First-principles data

wurtzite BeS (P6_3mc), (0001) biaxial strain, ε = +2% by r2SCAN meta-GGA → frequency of the lowest Γ-point optical mode (negative values denote imaginary frequencies) 166.2 cm^-1, orientation-averaged phonon thermal conductivity at 300 K 89.34 W/(m·K), κL (⊥ c, 300 K) 88.87 W/(m·K), κL along the c axis at 300 K 90.28 W/(m·K), average lattice thermal conductivity of the isotopically pure crystal at 300 K 95.10 W/(m·K)
hexagonal Sr-Ag compound SrAg5 (P6/mmm), at the lattice parameters of SrMg5 by DFT (PBEsol) (remark: without LO-TO splitting) → top zone-centre optical mode 80 cm^-1
MgVI4 (R-3m) by HSE06+D3(BJ) → hole effective mass mh* harmonically averaged over directions 1.944 mₑ, maximum site-projected spin moment 2.820 Bohr magnetons
tetragonal Nb-Ru-Rh-Al compound NbRuRhAl (P4mm) by WC → average DOS within approximately ±0.2 eV of the Fermi level 0.652 states/eV per atom, average electron speed at the Fermi level 4.059 10⁵ m/s
rhombohedral Co-Ni compound CoNi3 (R-3m), (0001) biaxial strain, ε = +1.6% by r2SCAN meta-GGA → volume 10.8 Å3/atom
triclinic AgAuN4Te2 (P-1) by DSH+SOC → calculated energy gap 0.73 eV
triclinic BeBrI3Zn (P1) by DFT-LDA (remark: doubtful: it includes the strain energy of another functional's geometry) → ΔE_mix vs. I222 BeZnI4 and I222 BeZnBr4 6.178 meV per atom
tetragonal Sc-Au-In compound Sc2AuIn (P4/mmm) by DFT-LDA (remark: doubtful) → average electron speed at the Fermi level 3.122 10⁵ m/s
hexagonal rubidium aluminum silicide RbAlSi (P-6m2) by WC → bulk elastic modulus 33 GPa
monoclinic magnesium cadmium zinc selenide MgCd2ZnSe4 (Cm) by DFT-LDA → calculated energy gap 0.88 eV
monoclinic La2SbSe (C2/m) by HSE06 hybrid DFT → average DOS within approximately ±0.4 eV of the Fermi level 0.351 states/eV per atom
monoclinic CdMgS2Se2Zn2 (C2), (001) biaxial strain, ε = -0.75% by LMBJ → calculated direct band gap 3.142 eV